{"compound": "Ti", "space_group": "P63/mmc", "system": "one sulfur atom captured by a single vacancy, S coordinated by 10 Ti, vacancy formation energy included, S referenced to gas-phase S2", "method": "DFT (r2SCAN)", "remark": "not checked against measurements", "solution energy (without zero-point energy) [eV]": -1.81, "solution energy (with zero-point energy) [eV]": -1.79}
{"compound": "CoSi2", "space_group": "Fm-3m", "system": "bound He–vacancy pair, with the vacancy on the Si site,, He at Si vacancy, 7 Si and 6 Co neighbours, vacancy formation included, He gas and elemental Si references", "method": "DFT (r2SCAN)", "remark": "not checked against measurements; a site further from the vacancy may bind it more", "solution energy (without zero-point energy) [eV]": 4.38, "solution energy (with zero-point energy) [eV]": 4.50}
{"compound": "V2N", "space_group": "P-31m", "system": "Sn_V, rich limits from the elemental reference phases or the onset of spontaneous vacancy formation, neglecting secondary compound phases", "method": "PBEsol on r2SCAN geometries", "remark": "not checked against measurements", "solution energy (V-rich, Sn from bulk Sn) [eV]": 4.33, "solution energy (N-rich, Sn from bulk Sn) [eV]": 2.64}
{"compound": "HfB2", "space_group": "P6/mmm", "system": "bound C–vacancy pair, with the vacancy on the B site,, C with 3 B neighbors, incl. vacancy formation, μ_C from diamond, μ_B from pure B", "method": "RPBE on rescaled r2SCAN geometries", "remark": "not checked against measurements", "solution energy (without zero-point energy) [eV]": 2.00}
{"compound": "Mg atom dissolved interstitially in amorphous Ti42C17N41", "system": "largest interstitial voids as initial sites, relaxed, arithmetic mean over sites", "method": "RPBE on r2SCAN geometries", "remark": "not checked against measurements; a learned potential made the glass", "solution energy (against bulk Mg) [eV]": -0.41}
{"compound": "MoN", "space_group": "Pnma", "system": "interstitial Na", "method": "DFT (r2SCAN)", "remark": "not checked against measurements; the perfect host can distort, which makes this less sure; it pushes an atom of Mo off its site", "solution energy (against bulk Na) [eV]": 8.17}
{"compound": "an extra La atom in amorphous MgSiO3", "system": "charge +1, Fermi level at mid-gap, mean over cells' lowest sites", "method": "HSE06 on r2SCAN geometries", "remark": "not checked against measurements; a learned potential made the glass", "solution energy (against a free La atom) [eV]": -6.23}
{"compound": "an extra Ir atom in amorphous Ta3N5", "system": "charge -1, Fermi level at mid-gap, mean over cells' lowest sites", "method": "DD-PBE0 on r2SCAN geometries", "remark": "not checked against measurements; a learned potential made the glass; charge or spin leaves the guest in some cells", "solution energy (against a free Ir atom) [eV]": -5.58}
{"compound": "an extra Mo atom in amorphous SrTiO3", "system": "charge +2, Fermi level at mid-gap, mean over cells' lowest sites", "method": "DFT (r2SCAN)", "remark": "not checked against measurements; a learned potential made the glass; charge or spin leaves the guest in some cells", "solution energy (against bulk Mo) [eV]": 0.55, "solution energy (against a free Mo atom) [eV]": -5.06}
{"compound": "Ta2N", "space_group": "P-31m", "system": "Fe on Ta's site, rich limits set by the pure elements or spontaneous vacancies, ignoring other compounds", "method": "RPBE on r2SCAN geometries", "remark": "not checked against measurements", "solution energy (Ta-rich, Fe from bulk Fe) [eV]": 1.85, "solution energy (N-rich, Fe from bulk Fe) [eV]": 0.67}
{"compound": "WN", "space_group": "Pm-3m", "system": "Ga on W's site", "method": "RPBE on r2SCAN geometries", "remark": "not checked against measurements", "solution energy (against bulk Ga and bulk W) [eV]": 2.71}
{"compound": "an extra Ni atom in amorphous In2O3", "system": "charge +2, Fermi level at mid-gap, mean over cells' lowest sites", "method": "DD-PBE0 on r2SCAN geometries", "remark": "not checked against measurements; a learned potential made the glass; charge or spin leaves the guest in some cells; an electronic state is unsure; this method may prefer other sites", "solution energy (against a free Ni atom) [eV]": -6.18}
{"compound": "NiSi2", "space_group": "Fm-3m", "system": "Au_Ni", "method": "optB86b-vdW on r2SCAN geometries", "remark": "not checked against measurements", "solution energy (against bulk Au and bulk Ni) [eV]": 2.49}
{"compound": "Rh atom dissolved interstitially in amorphous LaAlO3", "system": "for q = 0, averaged over cells with only the lowest-energy site of each counted", "method": "DD-PBE0 on r2SCAN geometries", "remark": "not checked against measurements; a learned potential made the glass", "solution energy (against a free Rh atom) [eV]": -2.01}
{"compound": "HfC", "space_group": "Fm-3m", "system": "Mo_i", "method": "RPBE on r2SCAN geometries", "remark": "not checked against measurements", "solution energy (against bulk Mo) [eV]": 9.38}
{"compound": "IrO2", "space_group": "P42/mnm", "system": "Cr_i", "method": "RPBE on r2SCAN geometries", "remark": "not checked against measurements", "solution energy (against bulk Cr) [eV]": 1.02}
{"compound": "an extra Ti atom in amorphous Al2O3", "system": "charge +1, Fermi level at mid-gap, mean over cells' lowest sites", "method": "DD-PBE0 on r2SCAN geometries", "remark": "not checked against measurements; a learned potential made the glass; charge or spin leaves the guest in some cells; an electronic state is unsure", "solution energy (against a free Ti atom) [eV]": -4.38}
{"compound": "TaN", "space_group": "P-62m", "system": "Au_i", "method": "DFT (r2SCAN)", "remark": "not checked against measurements; may not be converged with the cell's size; it pushes an atom of N off its site", "solution energy (against bulk Au) [eV]": 9.71}
{"compound": "Ti2N", "space_group": "P42/mnm", "system": "Pd_N, rich limits from the elemental reference phases or the onset of spontaneous vacancy formation, neglecting secondary compound phases", "method": "optB86b-vdW on r2SCAN geometries", "remark": "not checked against measurements", "solution energy (Ti-rich, Pd from bulk Pd) [eV]": 2.87, "solution energy (N-rich, Pd from bulk Pd) [eV]": 7.22}
{"compound": "Ir atom dissolved interstitially in amorphous Na2Si2O5", "system": "total charge -1, E_F halfway between the band edges, sample mean over cells with the metal at each cell's lowest-energy site", "method": "DD-PBE0 on r2SCAN geometries", "remark": "not checked against measurements; a learned potential made the glass", "solution energy (against a free Ir atom) [eV]": -0.69}
{"compound": "TiC", "space_group": "Fm-3m", "system": "Ge_Ti, rich limits from the elemental reference phases or the onset of spontaneous vacancy formation, neglecting secondary compound phases", "method": "PBEsol on r2SCAN geometries", "remark": "not checked against measurements", "solution energy (Ti-rich, Ge from bulk Ge) [eV]": 4.81, "solution energy (C-rich, Ge from bulk Ge) [eV]": 4.14}
{"compound": "amorphous phase of Y2O3", "system": "one He atom, energetically preferred site in one glass model, centered 2.25 Å from the nearest atom of the unperturbed network, closest approach He–Y at 2.32 Å", "method": "r2SCAN on r2SCAN+rVV10 geometries", "remark": "not checked against measurements; a learned potential made the glass", "solution energy (from the free gas, negative if bound) [eV]": 0.45}
{"compound": "Mo2C", "space_group": "Pbcn", "system": "La_Mo", "method": "RPBE on r2SCAN geometries", "remark": "not checked against measurements", "solution energy (against bulk La and bulk Mo) [eV]": 3.15}
{"compound": "Ta2C", "space_group": "P-3m1", "system": "Sn on Ta's site", "method": "PBEsol on r2SCAN geometries", "remark": "not checked against measurements", "solution energy (against bulk Sn and bulk Ta) [eV]": 3.25}
{"compound": "single W atom inserted into an amorphous SiCN:H network with 21 at.% H", "system": "total charge +2, E_F halfway between the band edges, sample mean over cells with the metal at each cell's lowest-energy site", "method": "DD-PBE0 on r2SCAN geometries", "remark": "not checked against measurements; the glass is a bond-switching model; the guest binds to a flaw of the glass in some cells; the glass settled further in some cells", "solution energy (against a free W atom) [eV]": -4.61}
{"compound": "Mo3Si", "space_group": "Pm-3n", "system": "W_i", "method": "DFT (r2SCAN)", "remark": "not checked against measurements; it pushes an atom of Si off its site", "solution energy (against bulk W) [eV]": 7.85}
{"compound": "WSi2", "space_group": "I4/mmm", "system": "bound Cl–vacancy pair, with the vacancy on the Si site,, 5 W and 5 Si around the Cl atom, energy to form the vacancy counted, Cl2 gas as the Cl source, removed Si placed in a pure Si reservoir", "method": "PBEsol on rescaled r2SCAN geometries", "remark": "not checked against measurements; vacancy energies converge slowly with the cell's size in this crystal", "solution energy (without zero-point energy) [eV]": 3.73, "solution energy (with zero-point energy from r2SCAN) [eV]": 3.76}
{"compound": "an extra P atom in amorphous Ru80P20", "system": "relaxed from the largest voids, mean over sites", "method": "RPBE on r2SCAN geometries", "remark": "not checked against measurements; a learned potential made the glass", "solution energy (against bulk P) [eV]": -0.63}
{"compound": "MoSi2", "space_group": "I4/mmm", "system": "La_Mo, rich limits from the elemental reference phases or the onset of spontaneous vacancy formation, neglecting secondary compound phases", "method": "optB86b-vdW on r2SCAN geometries", "remark": "not checked against measurements; may not be converged with the cell's size", "solution energy (Mo-rich, La from bulk La) [eV]": 6.27, "solution energy (Si-rich, La from bulk La) [eV]": 4.89}
{"compound": "Mo2N", "space_group": "I41/amd", "system": "Os_Mo", "method": "RPBE on r2SCAN geometries", "remark": "not checked against measurements; the host's order may not be its lowest; the perfect host can distort, which makes this less sure; may not be converged with the cell's size", "solution energy (against bulk Os and bulk Mo) [eV]": 1.22}
{"compound": "Nb2N", "space_group": "P-31m", "system": "Ti_Nb", "method": "PBEsol on r2SCAN geometries", "remark": "not checked against measurements", "solution energy (against bulk Ti and bulk Nb) [eV]": -0.73}
{"compound": "Mo atom dissolved interstitially in amorphous MgAl2O4", "system": "total charge +1, E_F halfway between the band edges, sample mean over cells with the metal at each cell's lowest-energy site", "method": "r2SCAN+rVV10 on r2SCAN geometries", "remark": "not checked against measurements; a learned potential made the glass", "solution energy (against bulk Mo) [eV]": 3.81, "solution energy (against a free Mo atom) [eV]": -2.18}